1. tetragonal BaCoFeP$_2$ [I$\bar{4}$m2]: HISS density of states within about 0.4 eV of the Fermi energy 0.271 states/eV per atom
2. tetragonal Ca$_2$Cu$_4$GaSi$_3$ [P$\bar{4}$m2], neutral calcium-on-copper antisite (site 1 of 3), supercell of 30 atoms: DFT-LDA density of states within about 0.4 eV of the Fermi energy 0.392 states/eV per atom
3. C54 titanium disilicide [Fddd]: SCAN+rVV10 density of states within about 0.4 eV of the Fermi energy 0.349 states/eV per atom
4. Bi4SeS2 [C2/m]: r2SCAN+D3(BJ) density of states within about 0.4 eV of the Fermi energy 0.179 states/eV per atom
5. WC-type niobium nitride [P$\bar{6}$m2], gold incorporated on the niobium sublattice, 1 of 27 replaced: HSE06 hybrid DFT (remark: doubtful: the average over energy may be far from the value at the Fermi level itself, and can even change the other way) density of states within about 0.4 eV of the Fermi energy 0.059 states/eV per atom
6. S$_4$Se$_2$Sn$_2$Ta, chlorine incorporated on the sulfur sublattice (next to 3 Sn) in a sheet, 1 of 12 replaced: WC density of states within about 0.4 eV of the Fermi energy 0.319 states/eV per atom
7. tetragonal Hf$_4$Ni$_3$P$_8$ [P$\bar{4}$m2], zirconium incorporated on the hafnium sublattice (10-fold site), 25% Zr substitution: rMS-RPBEl density of states within about 0.4 eV of the Fermi energy 0.390 states/eV per atom
8. Zr2TiSnTe8 [P2/m]: DFT-LDA density of states within about 0.4 eV of the Fermi energy 0.443 states/eV per atom
9. Ag3Ga2 [R-3]: DFT-LDA (remark: doubtful) density of states within about 0.4 eV of the Fermi energy 0.263 states/eV per atom
10. hexagonal Ni$_6$P$_4$Sc [P$\bar{6}$m2]: DFT-LDA density of states within about 0.4 eV of the Fermi energy 0.541 states/eV per atom
11. orthorhombic GeIr [Pnma]: r2SCAN-L density of states within about 0.4 eV of the Fermi energy 0.503 states/eV per atom
12. cubic Co$_3$Si [Fm$\bar{3}$m], neutral silicon-on-cobalt antisite (next to 8 Co), supercell of 32 atoms: r2SCAN-L density of states within about 0.4 eV of the Fermi energy 0.674 states/eV per atom, spin polarization near E$_F$ -34.18 %, net spin magnetisation per cell 25.59 μB, largest local spin magnetic moment μ$_{spin}$ 1.402 μB